Simulation summary

NaLi2Se2S7 (space group Imm2) was studied in DFT-PBEsol, where its energy of formation equals -0.44 eV/atom. AlCu₂InS₃Se (space group P1, No. 1) was studied in DFT-PBEsol, where its energy of formation equals -0.63 eV/atom. Rb3Bi3Te2SSe3 (space group Cm) was studied in optB88-vdW, where its energy of formation equals -0.79 eV/atom. Mo₃NbW (space group Cmcm, No. 63) was studied in optB86b-vdW (remark: doubtful: it includes the strain energy of another functional's geometry), where its energy of formation equals -0.09 eV/atom. Ge₃O₈Ti (space group P2/m, No. 10) was studied in r²SCAN+rVV10, where its energy of formation equals -2.27 eV/atom. CaNbO₆Ta (space group Cm, No. 8) was studied in AM05, where its energy of formation equals -2.98 eV/atom. CaH₂Pt (space group R3̄m, No. 166) was studied in RPA@r²SCAN, where its energy of formation equals -0.56 eV/atom. Within MACE-MPA-0 (machine-learned potential), K₃La₃S₃SeTe₂ (space group Cm, No. 8) is found to have an energy of formation of -1.76 eV/atom. Within DFT-r2SCAN, NaLiSc2Te4 (space group I-4) is found to have an energy of formation of -1.21 eV/atom. AlRuTi (space group P6̄2m, No. 189) was studied in DFT-HSE06, where its energy of formation equals -0.69 eV/atom. Within rVV10, Bi₂K₂O₂SSe (space group P4mm, No. 99) is found to have an energy of formation of -0.92 eV/atom. ordered AlSb₀.₆As₀.₄ (space group Cm, No. 8) was studied in DFT (LDA), where its energy of formation equals -0.30 eV/atom. Within DFT (LDA), VMoNbC3 (space group Imm2) (remark: doubtful: it includes the strain energy of another functional's geometry) is found to have an energy of formation of -0.33 eV/atom. Within DFT-r2SCAN, Au₂KRbSSe (space group Amm2, No. 38) is found to have an energy of formation of -0.87 eV/atom. Within r²SCAN+SOC, ordered Rb₀.₅Cs₀.₅Br (space group R3̄m, No. 166) is found to have an energy of formation of -2.10 eV/atom. Within DFT-HSE06, AuCuMgZn (space group F4̄3m, No. 216) (remark: doubtful: it includes the strain energy of another functional's geometry) is found to have an energy of formation of -0.25 eV/atom. Ca₄NbP₆Ta (space group C2, No. 5) was studied in DFT-PBEsol, where its energy of formation equals -0.82 eV/atom. Within PET-MAD-S 1.6 (machine-learned potential), AlMo₄ (space group I4/m, No. 87) is found to have an energy of formation of -0.15 eV/atom. Within RPA@r²SCAN, MnNb₂Ta (space group Immm, No. 71) is found to have an energy of formation of -0.06 eV/atom. Mn₅Sn (space group Cmmm, No. 65) was studied in PET-OMat-S (machine-learned potential), where its energy of formation equals 0.07 eV/atom. HgK₂Te₂ (space group I4/mmm, No. 139) was studied in r²SCAN+D3(BJ), where its energy of formation equals -0.84 eV/atom. MoSi2-type PdTi₂ was studied in DFT-HSE06, where its energy of formation equals -0.52 eV/atom. Within r²SCAN+rVV10, CoLi₂S₄Sn (space group I4̄2m, No. 121) is found to have an energy of formation of -0.96 eV/atom. ordered Au₂Te₀.₅Se₀.₅ (space group P4mm, No. 99) was studied in HSE06+D3(BJ) (remark: doubtful: it includes the strain energy of another functional's geometry), where its energy of formation equals 0.10 eV/atom.